First-principles data

tantalum tungsten nitride Ta5WN6 (Cm) by PET-OMAD-S (machine-learned potential) -> formation energy from the elements -1.15 eV/atom
Ni4ZnPb (P-6m2) by optB88-vdW (remark: doubtful: it includes the strain energy of another functional's geometry) -> formation energy from the elements 0.09 eV/atom
Al1 As1 Ba2 Se6 (P4/mmm) by PW91 (remark: doubtful: it includes the strain energy of another functional's geometry) -> formation energy from the elements -0.91 eV/atom
intermetallic Sc3Mn3Sn2 (P-6m2) by DFT-PBE -> formation energy from the elements -0.09 eV/atom
ordered Al0.25In0.75Sb0.25As0.75 (R3m) by DFT (LDA) (remark: doubtful: it includes the strain energy of another functional's geometry) -> formation energy from the elements -0.20 eV/atom
lanthanum nickel boride LaNi2B (P6222) by DFT-PBE -> formation energy from the elements -0.37 eV/atom
Fe1 P1 S3 (C2/m) by DFT (LDA) (remark: doubtful: it includes the strain energy of another functional's geometry) -> formation energy from the elements -0.33 eV/atom
Pt6SbP (I4mm) by DFT (LDA) (remark: doubtful: it includes the strain energy of another functional's geometry) -> formation energy from the elements -0.06 eV/atom
intermetallic Sn2Co (I4/mcm) by SCAN (remark: doubtful: it includes the strain energy of another functional's geometry) -> formation energy from the elements 0.08 eV/atom
Hf1 Mo1 Se3 Te1 (P3m1) by DFT (LDA) (remark: doubtful: it includes the strain energy of another functional's geometry) -> formation energy from the elements -0.72 eV/atom
ordered W0.25Mo0.75N (P3m1), ordering with P3m1 symmetry, 6% of pairs unlike by MACE-MPA-0 (machine-learned potential) -> formation energy from the elements -0.37 eV/atom
sodium cadmium vanadium fluoride Na2CdVF7 (Imma) by PBE+U -> formation energy from the elements -2.94 eV/atom
Co3NiCu3Zn (P-6m2) by DFT (LDA) -> formation energy from the elements 0.07 eV/atom
Ti2TaNbN4 (R3m) by DFT-PBEsol -> formation energy from the elements -1.56 eV/atom
manganese iron nickel boride Mn2Fe5NiB4 (Pm) by PET-OMat-S (machine-learned potential) -> formation energy from the elements -0.29 eV/atom
ordered Ga0.5Al1.5O3 (R3) by DFT-r2SCAN -> formation energy from the elements -3.00 eV/atom
ruthenium molybdenum silicide Ru6MoSi6 (P6/mmm) by DFT-PBE -> formation energy from the elements -0.25 eV/atom
C1 Hf2 Si1 (Pmmn) by LAK (remark: doubtful: it includes the strain energy of another functional's geometry) -> formation energy from the elements -0.64 eV/atom
lead hafnium titanium oxide Pb3HfTi2O9 (Cm) by DFT-PBEsol -> formation energy from the elements -2.49 eV/atom
intermetallic Ta2MoLi (Fm-3m) by DFT-PBEsol -> formation energy from the elements 0.23 eV/atom
calcium cobalt oxide CaCo11O16 (P-4m2) by PBE+U -> formation energy from the elements -1.51 eV/atom
C1 In2 O1 (P3m1) by DFT-PBE -> formation energy from the elements -0.08 eV/atom
SmScIr4 (F-43m) by DFT-PBEsol -> formation energy from the elements -0.64 eV/atom
lead zirconium oxide PbZrO3 (Amm2) by DFT-r2SCAN (remark: doubtful: it includes the strain energy of another functional's geometry) -> formation energy from the elements -2.76 eV/atom